{"formula": "BaAl4S7", "sg": "No. 31", "case": "for T = 600 K", "xc": "r²SCAN", "frequency below which phonons contribute 50% of κL in 100 nm grains [1/cm]": 142, "frequency below which phonons contribute 90% of κL in 100 nm grains [1/cm]": 437}
{"formula": "lithium zirconium nitride", "sg": "No. 164", "case": "for T = 600 K", "xc": "r²SCAN", "median mean free path of heat-carrying phonons [nm]": 10, "median group velocity of heat-carrying phonons [km s⁻¹]": 4.6, "thermal-conductivity-weighted median phonon lifetime [ps]": 2.0}
{"formula": "spinel CdRh2O4", "xc": "r²SCAN", "Cd root mean square displacement (1D RMSD) at 298 K [Å]": 0.080, "Rh root mean square displacement (1D RMSD) at 298 K [Å]": 0.059, "O root mean square displacement (1D RMSD) at 298 K [Å]": 0.074}
{"formula": "LiSrN", "sg": "P42/mmc", "case": "at 300 K", "xc": "r²SCAN", "κL along a [W/m·K]": 14, "κL along b [W/m·K]": 14, "c-axis lattice thermal conductivity [W/m·K]": 8.0}
{"formula": "LaHfTaO6", "sg": "No. 163", "case": "for T = 600 K", "xc": "r²SCAN", "frequency below which phonons contribute 50% of κL in 100 nm grains [1/cm]": 56, "frequency below which phonons contribute 90% of κL in 100 nm grains [1/cm]": 225}
{"formula": "BeP2", "sg": "P21/c", "xc": "r²SCAN", "high-frequency relative permittivity": 8.52, "ionic dielectric constant ε_ion": 0.30, "refraction index": 2.92, "birefringence δ": 0.144, "below-gap reflectance": 0.240, "electronic polarizability αe [Å³ per formula unit]": 8.32}
{"formula": "Si2ON2", "sg": "Cmc21", "case": "O 1s core level, reference: IrO2, in space group 136", "xc": "r²SCAN", "binding energy EB (E_VBM = 0) [eV]": 530.22, "BE shift [eV]": 0.22, "core-level shift in the initial-state approximation [eV]": -2.61, "final-state contribution to the CLS [eV]": 2.82}
{"formula": "BaMn2O(PO4)2", "sg": "No. 5", "case": "for T = 300 K", "xc": "r2SCAN+U", "percentage ratio of third-order to harmonic forces under classical thermal sampling": 13, "percentage contribution of four-phonon processes to the scattering of heat-carrying phonons": 13, "coherence contribution to lattice thermal conductivity in percent": 10}
{"formula": "Ag2In2GeS6", "sg": "No. 9", "case": "for T = 300 K", "xc": "r²SCAN", "frequency below which phonons contribute 50% of κL in 100 nm grains [1/cm]": 22, "frequency below which phonons contribute 90% of κL in 100 nm grains [1/cm]": 96}
{"formula": "DyCuS2", "sg": "No. 62", "xc": "r²SCAN", "remark": "without LO-TO splitting", "top zone-centre optical mode [1/cm]": 368}
{"formula": "HgCd5O6", "sg": "C2/m", "case": "at 300 K", "xc": "r²SCAN", "frequency below which phonons contribute 50% of κL in 100 nm grains [1/cm]": 62, "frequency below which phonons contribute 90% of κL in 100 nm grains [1/cm]": 253}
{"formula": "BaTe3", "sg": "P-421m", "case": "holes", "xc": "HSE06 + SOC", "Seebeck coefficient α for a doping density of 1e+18/cm³ at 300 K [μV/K]": 665, "Seebeck coefficient α for a doping density of 1e+19/cm³ at 300 K [μV/K]": 467, "Seebeck coefficient α for a doping density of 1e+20/cm³ at 300 K [μV/K]": 274, "Seebeck coefficient α for a doping density of 1e+21/cm³ at 300 K [μV/K]": 104}